PBEsol ΔSCF on r²SCAN+rVV10 geometries predicts that a surface Pd atom (bonded to 9 Pd, and to F of the adsorbate; level with the adsorbate-free surface's top heavy atom; one of 8 alike) beside reacted ClF3 (split into Cl (on Pd) and 3 × F (on Pd)) on pristine Pd(111) (coverage 0.95 × 10¹⁴ cm⁻²) (remark: its lab check passed, but had no case like this; other products may be lower) has a Pd 3d5/2 core-level binding energy relative to E$_F$ (calibrated against one experimental peak) of 334.82 eV and a Pd 3d5/2 binding energy shift relative to the substrate peak of -0.27 eV.